[DFT-LDA] intermetallic TiIrRhIn (I-4m2), +0.5% equibiaxial strain in (001): average volume per atom = 15.1 Å^3/atom
[PET-OMat-S (machine-learned potential)] intermetallic Zr3Sn (Cmcm) (remark: without LO-TO splitting): ω_max(Γ) = 202 1/cm
[SevenNet-l3i5 (machine-learned potential)] ordered BaMnNiSb0.5As1.5 (C2) (remark: doubtful: the cell and its end members may not have kept one structure): energy relative to the composition-weighted average of BaMnNiAs2 and BaMnNiSb2 in their I-4m2 forms = 5.944 meV per atom
[HSE] BaAlGaSe4 (barium aluminum gallium selenide) (Ama2), +3% [001] uniaxial strain: computed E_gap = 3.34 eV